First-principles data

ωB97M-V//ωB97X-D3(BJ) run on gas-phase dissociation InMe2(acac) → InMe2 + acac, acac: acetylacetonato (remark: not checked against measurements) finished: BDE(0 K) = 4.11 eV
r2SCAN-D4//ωB97X-D3(BJ) run on W(CO)5(PH3) → W(CO)4(PH3) + CO (gas phase) (remark: not checked against measurements) finished: BDE(0 K) = 2.10 eV
ωB97M-V//ωB97X-D3(BJ) run on gas-phase dissociation MoCp2H2 → MoCp2H + H (remark: not checked against measurements) finished: BDE(0 K) = 2.77 eV
ωB97M-V//ωB97X-D3(BJ) run on reaction WO2F(g) → WO2(g) + F(g) (remark: not checked against measurements; spin-contaminated) finished: BDE(0 K) = 6.25 eV
B2GP-PLYP-D3(BJ)//ωB97X-D3(BJ) run on reaction MoH2F(g) → MoH2(g) + F(g) (remark: not checked against measurements) finished: BDE(0 K) = 5.20 eV
ωB97M-V//ωB97X-D3(BJ) run on gas-phase dissociation W(vinyl)F5 → W(vinyl)F4 + F (remark: not checked against measurements) finished: BDE(0 K) = 4.06 eV
PBE0-D3(BJ)//ωB97X-D3(BJ) run on reaction MoOCl(NH2)(g) → MoO(NH2)(g) + Cl(g) (remark: not checked against measurements; a ground state's spin is unsure) finished: BDE(0 K) = 4.40 eV
B2GP-PLYP-D3(BJ)//ωB97X-D3(BJ) run on gas-phase dissociation ZrCpH3 → ZrCpH2 + H (remark: not checked against measurements) finished: BDE(0 K) = 3.04 eV
CCSD(T)//ωB97X-D3(BJ) run on the gas-phase dissociation SiF3I → SiF3 + I (remark: not checked against measurements) finished: BDE(0 K) = 3.36 eV
r2SCAN-D4//ωB97X-D3(BJ) run on dissociation of gaseous Ga(CF3) into Ga and CF3 (remark: not checked against measurements) finished: BDE(0 K) = 2.58 eV
PBE0-D3(BJ)//ωB97X-D3(BJ) run on gas-phase dissociation BMe2(CH2tBu) → BMe(CH2tBu) + CH3 (remark: not checked against measurements) finished: BDE(0 K) = 4.16 eV
ωB97M-V//ωB97X-D3(BJ) run on gas-phase dissociation Si(NMe2)2(NEtMe) → Si(NMe2)(NEtMe) + NMe2 (remark: not checked against measurements) finished: BDE(0 K) = 1.87 eV
r2SCAN-D4//ωB97X-D3(BJ) run on reaction IrH(CO)2(g) → Ir(CO)2(g) + H(g) (remark: not checked against measurements; includes a large, rough spin-orbit shift) finished: BDE(0 K) = 2.91 eV
B2GP-PLYP-D3(BJ)//ωB97X-D3(BJ) run on the gas-phase dissociation Se(NH2)(NEtMe) → Se(NH2) + NEtMe (remark: not checked against measurements) finished: BDE(0 K) = 1.91 eV
B2GP-PLYP-D3(BJ)//ωB97X-D3(BJ) run on Ir(SiH3)(CO) → Ir(CO) + SiH3 (gas phase) (remark: not checked against measurements; includes a large, rough spin-orbit shift) finished: BDE(0 K) = 3.02 eV
PBE0-D3(BJ)//ωB97X-D3(BJ) run on dissociation of gaseous Ni(N2) into Ni and N2 (remark: not checked against measurements) finished: BDE(0 K) = 0.29 eV